First-principles data

clean Cu(111) surface, surface Cu atom (bonded to 9 Cu, and to C of the adsorbate; 0.1 Å above the adsorbate-free surface's top heavy atom; Cu-Cu 2.52 to 2.56 Å, Cu-adsorbate C 1.84 Å) beside reacted Cr(CO)6 (split into C5CrO5 (on Cu) and CO (on Cu)), θ = 1.14 nm⁻²; r2SCAN on r2SCAN+rVV10 geometries (remark: other products may be lower); ground-state QTAIM charge of Cu: 0.12 e; Bader charge of Cu with the core hole (hole charge included): 0.57 e